First-principles data

* trigonal HfSi$_2$C$_3$ (P3m1, #156): r2SCAN+D3(BJ)-ATM average volume per atom 12.0 Å³/atom
* hexagonal TiSi$_2$C$_3$ (P6$_3$mc, #186): r2SCAN average volume per atom 11.2 Å³/atom
* rhombohedral Mo$_2$V$_3$ (R$\bar{3}$m, #166), under an applied pressure of 6 GPa: mBEEF average volume per atom 13.6 Å³/atom
* Hf2ZrS6 (Cm), +1% uniaxial strain along [100]: r2SCAN average volume per atom 22.8 Å³/atom
* orthorhombic Al$_5$NAs$_4$ (Imm2, #44): GFN1-xTB (tight binding) average volume per atom 19.2 Å³/atom
* tetragonal Ba$_2$GeO$_4$ (I4/mmm, #139), uniaxial strain ε = -1% along [001]: HSE06 average volume per atom 14.7 Å³/atom
* VAg4 (Fmmm): HSE06 average volume per atom 16.6 Å³/atom
* tetragonal MgRbH$_2$F (P4/mmm, #123), uniaxial strain ε = +0.75% along [110]: HSE06 average volume per atom 13.8 Å³/atom
* tetragonal TaMgN$_2$ (I4$_1$/amd, #141): MACE-MPA-0 (machine-learned potential) average volume per atom 10.3 Å³/atom
* monoclinic Zr$_4$Se$_3$S$_5$ (Cm, #8): HSE06+D3(BJ) average volume per atom 22.6 Å³/atom
* rhombohedral MoLi$_3$O$_3$F$_3$ (R3, #146), under an applied pressure of 6 GPa: PET-OMAD-S (machine-learned potential) average volume per atom 9.4 Å³/atom
* hexagonal PdMgO$_3$ (P6$_3$22, #182): SCAN+rVV10 average volume per atom 10.9 Å³/atom
* B5N2P2Sb (R3m): HSE06 average volume per atom 10.4 Å³/atom
* trigonal ReHfS$_2$Te$_2$ (P3m1, #156): LDA average volume per atom 22.1 Å³/atom
* cubic CoRuMo$_6$ (Pm$\bar{3}$, #200): optB86b-vdW average volume per atom 14.8 Å³/atom
* tetragonal AlCuI$_4$ (I$\bar{4}$, #82): HSE06 average volume per atom 40.3 Å³/atom